Simulation summary

compound & system & functional & remark & ¹⁷O NMR quadrupolar coupling parameter C_Q [MHz] & EFG asymmetry parameter η \\
\hline
amorphous InGaZnO$_{4}$ & O atom (bonded to 1 Ga and 2 Zn; to 1 In, 1 Ga and 2 Zn without the defect; 3.03 Å from the defect) at interstitial H (charge -1; as H on metal; nearest metals Zn at 1.7 Å, Zn at 1.7 Å, Ga at 2.2 Å, In at 2.8 Å and In at 3.0 Å) & r²SCAN & such values missed their lab check; a learned potential made the glass; usually not the lowest form at this charge; the sign means little, as η is near 1 & 3.35 & 0.93 \\